First-principles data

1. Ti2CN (space group R-3m): DFT (PBEsol) bulk modulus 286 GPa